Simulation summary

Task: estimate the HSE06 with spin–orbit coupling result for conduction-band electrons in Ir$_2$Ca$_2$Si (C2/c, no. 15).
Answer: Seebeck coefficient S at T = 300 K and doping concentration 1e+18 cm⁻³ -5 μV K⁻¹, Seebeck coefficient S at T = 300 K and doping concentration 1e+19 cm⁻³ -5 μV K⁻¹, Seebeck coefficient S at T = 300 K and doping concentration 1e+20 cm⁻³ -4 μV K⁻¹ and Seebeck coefficient S at T = 300 K and doping concentration 1e+21 cm⁻³ -1 μV K⁻¹

Task: estimate the HSE06 with spin–orbit coupling result for conduction-band electrons in BeZnGe$_2$N$_4$ (I$\bar{4}$, no. 82).
Answer: Seebeck coefficient S at T = 300 K and doping concentration 1e+18 cm⁻³ -328 μV K⁻¹, Seebeck coefficient S at T = 300 K and doping concentration 1e+19 cm⁻³ -147 μV K⁻¹ and Seebeck coefficient S at T = 300 K and doping concentration 1e+20 cm⁻³ -40 μV K⁻¹

Q: What does HSE06 with spin–orbit coupling give for holes in SiTe (Cmc21)?
A: The Seebeck coefficient S at T = 300 K and doping concentration 1e+18 cm⁻³ is 545 μV K⁻¹, the Seebeck coefficient S at T = 300 K and doping concentration 1e+19 cm⁻³ is 351 μV K⁻¹, the Seebeck coefficient S at T = 300 K and doping concentration 1e+20 cm⁻³ is 186 μV K⁻¹ and the Seebeck coefficient S at T = 300 K and doping concentration 1e+21 cm⁻³ is 74 μV K⁻¹.

Q: What does r2SCAN with spin–orbit coupling give for hole carriers in RbZn$_4$B$_3$O$_9$ (P2/c, no. 13)?
A: The Seebeck coefficient S at T = 300 K and doping concentration 1e+18 cm⁻³ is 744 μV K⁻¹, the Seebeck coefficient S at T = 300 K and doping concentration 1e+19 cm⁻³ is 546 μV K⁻¹, the Seebeck coefficient S at T = 300 K and doping concentration 1e+20 cm⁻³ is 347 μV K⁻¹ and the Seebeck coefficient S at T = 300 K and doping concentration 1e+21 cm⁻³ is 146 μV K⁻¹.

Q: What does r2SCAN with spin–orbit coupling give for hole carriers in SrN$_2$H$_4$ (I4$_1$/amd, no. 141)?
A: The Seebeck coefficient S at T = 300 K and doping concentration 1e+18 cm⁻³ is 718 μV K⁻¹, the Seebeck coefficient S at T = 300 K and doping concentration 1e+19 cm⁻³ is 520 μV K⁻¹, the Seebeck coefficient S at T = 300 K and doping concentration 1e+20 cm⁻³ is 325 μV K⁻¹ and the Seebeck coefficient S at T = 300 K and doping concentration 1e+21 cm⁻³ is 149 μV K⁻¹.

Task: estimate the r2SCAN with spin–orbit coupling result for conduction-band electrons in CsB$_9$H$_{14}$ (P$\bar{1}$, no. 2).
Answer: Seebeck coefficient S at T = 300 K and doping concentration 1e+18 cm⁻³ -676 μV K⁻¹, Seebeck coefficient S at T = 300 K and doping concentration 1e+19 cm⁻³ -478 μV K⁻¹, Seebeck coefficient S at T = 300 K and doping concentration 1e+20 cm⁻³ -281 μV K⁻¹ and Seebeck coefficient S at T = 300 K and doping concentration 1e+21 cm⁻³ -96 μV K⁻¹

Task: estimate the HSE06 with spin–orbit coupling result for conduction-band electrons in PbC$_4$NH$_5$S$_2$ (P$\bar{1}$, no. 2).
Answer: Seebeck coefficient S at T = 300 K and doping concentration 1e+18 cm⁻³ -652 μV K⁻¹, Seebeck coefficient S at T = 300 K and doping concentration 1e+19 cm⁻³ -454 μV K⁻¹, Seebeck coefficient S at T = 300 K and doping concentration 1e+20 cm⁻³ -260 μV K⁻¹ and Seebeck coefficient S at T = 300 K and doping concentration 1e+21 cm⁻³ -93 μV K⁻¹

Q: What does HSE06 with spin–orbit coupling give for conduction-band electrons in cubic SnCsCl$_3$ (Pm$\bar{3}$m, no. 221)?
A: The Seebeck coefficient S at T = 300 K and doping concentration 1e+18 cm⁻³ is -271 μV K⁻¹, the Seebeck coefficient S at T = 300 K and doping concentration 1e+19 cm⁻³ is -116 μV K⁻¹ and the Seebeck coefficient S at T = 300 K and doping concentration 1e+20 cm⁻³ is -51 μV K⁻¹.